DFT results

formula, system, functional, remark, (+2/+1) charge transition level above the a-In3GaZn2O8 VBM [eV], depth of the (+2/+1) defect level below the conduction band edge of amorphous In3GaZn2O8 [eV], (+2/+1) charge transition level above the a-HfO2 VBM [eV], depth of the (+2/+1) defect level below the conduction band edge of amorphous HfO2 [eV]
O interstitial near the amorphous HfO2/amorphous In3GaZn2O8 interface, "1.0 Å from interface 1 inside amorphous HfO2, coordinated by 2 Hf + 1 O + 1 Zn in the +2 charge state and by 1 Hf + 1 In + 1 Zn in the -2 state", HSE06 hybrid DFT, one site in one model; the glass itself may hold the carrier; includes a wider rearrangement of the stack; the defect moves or rebonds away from this site; not converged with the cell's size; this method missed its lab check, 0.23, 2.03, 0.66, 4.90